First-principles data

Task: estimate the r²SCAN+rVV10 result for a WC(10-11) (P-6m2)/Ag2BaS2(0001) (P-3m1) junction.
Answer: shortest interfacial contact distance 2.58 Å and potential step due to the interface dipole 0.733 eV

Q: What does r²SCAN+rVV10 give for Fm-3m Fe3Al(110) on I41md TaAs(001)?
A: The shortest interfacial contact distance is 2.46 Å and the ΔΦ (film relative to the substrate) is 0.503 eV.

Q: What does r²SCAN+rVV10 give for P-3m1 TiTe2(0001) on P-4m2 Ga2AsP(100) [zincblende (110)]?
A: The shortest interfacial contact distance is 3.25 Å and the potential step due to the interface dipole is 0.0380 eV.

Q: What does r²SCAN+rVV10 give for Pm-3m Sr3SnO(110) on Fm-3m CsF(110)?
A: The shortest interfacial contact distance is 2.36 Å and the potential step due to the interface dipole is 1.71 eV.